At the r2SCAN level, BaGaSi (P-6m2) (remark: metallic, and in good metals electrons carry most of the heat) shows a Wiedemann–Franz estimate of the electron thermal conductivity in PBEsol at 300 K of 5.8 W m-1 K-1, a bulk/shear modulus ratio of 1.24, a longitudinal sound velocity of 4.80 km s⁻¹, a shear-wave speed c_s of 2.99 km s⁻¹, a Debye-averaged speed of sound of 3.30 km s⁻¹, a characteristic Debye temperature Θ of 328 K and a minimum lattice thermal conductivity κ_min of 0.67 W m-1 K-1.
According to r²SCAN+U, Fe2PtO6 (Pnnm) has a N(E_F) including spin-orbit coupling of 0.31 per eV per atom.